First-principles data

CaLaCd₂ (Fm3̄m), constrained to the CaLaRh₂ lattice by HSE12s+SOC => computed energy band gap 0.00 eV
TaAg₂Cu₃ (P4mm), at 16 GPa by HSE => near-Fermi-level density of states (DOS, window half-width ≈ 0.2 eV) 0.415 states/eV per atom
SrPt₃Cu₂ (P6/mmm) by TM => volume 17.1 Å3/atom
L10 TaIr by HSEsol => lowest zone-center optical phonon frequency (negative if imaginary) 130.2 cm-1
Sr₂IrRuFe₂Sn₄ (C222), constrained to the Sr₂IrRuFe₂Ge₄ lattice by GGA-PBEsol (remark: without LO-TO splitting) => highest optical phonon frequency at Γ 321 cm-1
BaIrGe (P4/nmm), +3% biaxial strain in the (001) plane, other dimensions held by HSE (remark: without LO-TO splitting) => highest optical phonon frequency at Γ 226 cm-1
Rb₄IrO₄ (C2/m) by MACE-MPA-0 (machine-learned potential) (remark: without LO-TO splitting) => highest optical phonon frequency at Γ 628 cm-1
B₂Al₄AsSb₅ (P3m1), [0001]–[11̄00] shear strain: +6.75% by PET-OMAD-S (machine-learned potential) => E_strain 8.759 meV atom⁻¹, σ_shear 1.659 GPa
Ta₃VCo₂ (Fmm2) by r2SCAN-L => volume 14.8 Å3/atom
ordered Sr₀.₅Ca₀.₅GeSe₂ (P2/m), under biaxial strain of -1.2% in the (001) plane by r²SCAN => volume 25.3 Å3/atom
NbGa (P21/m) by r2SCAN+SOC => volume 16.5 Å3/atom
BiSbOSe2 (Cmc21) by r²SCAN => volume 24.2 Å3/atom
RbGdIn₂I₆ (R3) by HSE => net magnetization 0.70 Bohr magnetons per atom
GaAl₆P₄As₃ (R3m), under biaxial strain of +2% in the (112̄0) plane by DFT-LDA => computed energy band gap 1.09 eV
ordered Sc₀.₂₅In₀.₂₅Ga₀.₅N (I4̄) by HSE => computed energy band gap 3.09 eV
GeSi3C6 (Cm), at 10 GPa by r2SCAN+SOC => near-Fermi-level density of states (DOS, window half-width ≈ 0.2 eV) 0.139 states/eV per atom
BaAg2P2 (I4/mmm) by optB88-vdW => volume 21.7 Å3/atom
MgAu2Se4 (I41/a) by GGA-PBEsol (remark: doubtful) => one-third of the trace of the high-frequency dielectric tensor 18.65, mean long-wavelength refractive index 4.318
N₂S₃O₂ (C2/c), at 2 GPa by HSE06+D3(BJ) => volume 15.2 Å3/atom
AgIn₂Sb (Cm) by BEEF-vdW => formation energy per atom 0.09 eV/atom
Rb₂TiCl₄Br₂ (I4/mmm), under biaxial strain of +0.8% in the (001) plane by HSE => computed min. direct gap 3.136 eV
Ta₂MnFeRu₄ (I4/mmm) by HSE12s => volume 14.7 Å3/atom
Sc₂ZnAl (P4/mmm), under biaxial strain of +2% in the (110) plane by GGA-PBEsol => near-Fermi-level density of states (DOS, window half-width ≈ 0.2 eV) 0.656 states/eV per atom, ⟨vF⟩ 3.429 10⁵ m/s, E_strain 8.454 meV atom⁻¹, half-trace of the in-plane stress tensor (compression negative) 3.513 GPa
L12 TiPt₃ (Pm3̄m) by r2SCAN-L => ⟨vF⟩ 2.340 10⁵ m/s
ZrSn₂Se₆ (C2/m) by r2SCAN+D3(BJ) => G_VRH 18.39 GPa, E_Hill 46.15 GPa, Poisson's ratio (Voigt–Reuss–Hill average) 0.255
TaNb₂W₂Ti (Cmmm) by HSE => volume 17.0 Å3/atom
InN (F4̄3m), under biaxial strain of -0.8% in the (001) plane by PET-OMat-S+D3(BJ) (machine-learned potential) => E_strain 0.912 meV atom⁻¹, half-trace of the in-plane stress tensor (compression negative) -1.161 GPa
CoSn₂ (I4/mcm) by PBEsol+DMFT => largest lasting magnetic moment of any d shell in the paramagnetic regime 0.166 Bohr magnetons, maximum short-time (τ = 0) d-shell moment 1.392 Bohr magnetons, mass enhancement m*/m 1.358
SrCaAuAs (F-43m) by GGA-PBEsol (remark: doubtful: the gap is so narrow that the bands may be inverted) => me* 0.12 mₑ
LaMg4Ge3 (P4/mmm), on the lattice of SrMg4Ge3 by GGA-PBEsol => near-Fermi-level density of states (DOS, window half-width ≈ 0.2 eV) 0.329 states/eV per atom
TiV3O6 (R3) by MACE-MPA-0 (machine-learned potential) (remark: without LO-TO splitting) => highest optical phonon frequency at Γ 546 cm-1
CaMg3Se4 (Cm), -2.4% uniaxial strain along [010] by HSE => computed energy band gap 3.50 eV